According to r²SCAN+rVV10, the etch step (*NH)2(*O)SiF + HF(g) + H2O(g) → (*NH)(*O)SiF2···*NH2 + H2O(g) (HF adding across the Si-N back bond, with H2O as the proton's relay; NH in place of two of the site's O neighbours) on α-cristobalite SiO2(101) with 4.9 ≡Si-OH per nm² (one OH per surface Si bearing it) (1.63 nm^2 surface supercell) (remark: not checked against measurements; a better way to the gas may need less) has a desorption energy of the gaseous reaction product of 0.60 eV.